Cr<sub>2</sub>Mn<sub>2</sub>LiO<sub>8</sub> (Imm2) was studied in DFT-r2SCAN, where its net spin moment equals 0.00 μB/atom.
Within DFT-r2SCAN, Sr2FeTiO6 (C2/m) is found to have a net spin moment of 0.00 μB/atom.
needle-like HfSrSe<sub>3</sub> (Pnma) was studied in r2SCAN+rVV10, where its net spin moment equals 0.00 μB/atom.
CdK<sub>4</sub>P<sub>2</sub> (R-3m) was studied in DFT-r2SCAN, where its net spin moment equals 0.00 μB/atom.
Within r2SCAN+rVV10, PdTl<sub>2</sub>I<sub>5</sub>Cl (Pc) is found to have a net spin moment of 0.00 μB/atom.
Within DFT-r2SCAN, MnZnCdTe<sub>3</sub> (Imm2) is found to have a net spin moment of 0.00 μB/atom.
Within r2SCAN+rVV10, BiEuO<sub>2</sub>Br<sub>2</sub> (P4mm) (remark: the magnetic order is undecided) is found to have a net spin moment of 1.00 μB/atom.
CoSrGe<sub>2</sub>O<sub>6</sub> (R3) was studied in r2SCAN+U (remark: the magnetic order is undecided), where its net spin moment equals 0.30 μB/atom.
EuYF5 (P4/nbm) was studied in DFT-r2SCAN (remark: the magnetic order is undecided), where its net spin moment equals 1.00 μB/atom.
Within r2SCAN+U, CsO<sub>2</sub> (Pnma) is found to have a net spin moment of 0.33 μB/atom.
Ir<sub>3</sub>Os<sub>2</sub>Ta<sub>2</sub>Zr<sub>3</sub> (Immm) was studied in DFT-PBE, where its net spin moment equals 0.00 μB/atom.
zircon ThGeO<sub>4</sub> was studied in DFT-HSE06, where its net spin moment equals 0.00 μB/atom.
GaInLi<sub>2</sub>Te<sub>4</sub> (I-42m) was studied in HSEsol, where its net spin moment equals 0.00 μB/atom.
vacancy-ordered double perovskite Rb<sub>2</sub>TeBr<sub>6</sub> (Fm-3m) was studied in rev-vdW-DF2, where its net spin moment equals 0.00 μB/atom.
Co<sub>4</sub>Cu<sub>3</sub>CaO<sub>12</sub> (Im-3) was studied in DFT-r2SCAN, where its net spin moment equals 0.05 μB/atom.
Mn<sub>4</sub>Ni<sub>3</sub>LaO<sub>12</sub> (Im-3) was studied in DFT-r2SCAN, where its net spin moment equals 0.35 μB/atom.
WVCN (Pmm2) was studied in DFT-r2SCAN, where its net spin moment equals 0.00 μB/atom.
K<sub>2</sub>Ge<sub>2</sub>O<sub>5</sub> (R3) was studied in DFT-r2SCAN, where its net spin moment equals 0.00 μB/atom.
Pt<sub>2</sub>IrHf (Cmcm) was studied in DFT-r2SCAN, where its net spin moment equals 0.00 μB/atom.
Within DFT-PBE, AlPt<sub>2</sub>Tb (Pnma) (remark: 4f moments left out) is found to have a net spin moment of 0.00 μB/atom.
Within DFT-r2SCAN, IrPSe (Pmn2<sub>1</sub>) is found to have a net spin moment of 0.00 μB/atom.
Mo<sub>2</sub>MnO<sub>7</sub> (P4<sub>2</sub>/m) was studied in DFT-PBE, where its net spin moment equals 0.00 μB/atom.
Cu<sub>3</sub>Lu<sub>3</sub>Sb<sub>4</sub> (I-43d) was studied in DFT-r2SCAN, where its net spin moment equals 0.00 μB/atom.
BeLiCl<sub>3</sub> (C2) was studied in DFT-r2SCAN, where its net spin moment equals 0.00 μB/atom.
Within r2SCAN+U, Co<sub>3</sub>BaO<sub>6</sub> (R-3) is found to have a net spin moment of 0.00 μB/atom.
yellow HgI<sub>2</sub> (Cmc2<sub>1</sub>) was studied in r2SCAN+D4, where its net spin moment equals 0.00 μB/atom.
Mn<sub>3</sub>Rb<sub>2</sub>O<sub>4</sub> (C2/c) was studied in DFT-r2SCAN, where its net spin moment equals 0.00 μB/atom.
Sc4Ir7Ge6 (Im-3m) was studied in DFT-PBE, where its net spin moment equals 0.00 μB/atom.
SnTi<sub>2</sub>GeO<sub>6</sub> (R3) was studied in r2SCAN+rVV10, where its net spin moment equals 0.00 μB/atom.
Within DFT-r2SCAN, VFeO<sub>4</sub> (P3<sub>1</sub>21) is found to have a net spin moment of 0.00 μB/atom.
Rb<sub>2</sub>PdAu<sub>2</sub>C<sub>4</sub>N<sub>4</sub> (C2/c) was studied in r2SCANh, where its net spin moment equals 0.00 μB/atom.
Within DFT-r2SCAN, Co<sub>3</sub>MnP<sub>2</sub> (Pmn2<sub>1</sub>) is found to have a net spin moment of 0.00 μB/atom.